1. La2MnCrO6 (P21/c): r²SCAN+U quadrupole coupling size (Mn) 51.2 MHz, highest NQR line (Mn) 15.3 MHz, field gradient Vzz (Cr) 2.36 ×10²¹ V/m², field gradient's asymmetry (Cr) 0.45, quadrupole coupling size (Cr) 8.55 MHz, highest NQR line (Cr) 4.42 MHz
2. Ba2Pt4Ge3Bi (P-4m2): DFT-r2SCAN quadrupole coupling size (Bi) 405 MHz, highest NQR line (Bi) 67.5 MHz
3. KGdHgS3 (Cmcm): r²SCAN+rVV10 formation energy -1.5 eV per atom
4. Np6PuO12 (R-3): DFT-r2SCAN nearest neighbours (Np–O) 2.29 Å, nearest neighbours (Pu–O) 2.31 Å